DFT results

Pb$_5$GeSe$_6$ [P-62m]
functional: PET-OMat-S (machine-learned potential)
remark: doubtful: the cell and its end members may not have kept one structure
ΔE$_{mix}$ vs. P63/mmc PbSe and P63/mmc GeSe: 15.49 meV atom⁻¹

PbGe$_2$Se$_3$ [Cmcm]
functional: PET-OMat-S (machine-learned potential)
remark: doubtful: the cell and its end members may not have kept one structure
ΔE$_{mix}$ vs. P63/mmc PbSe and P63/mmc GeSe: 25.40 meV atom⁻¹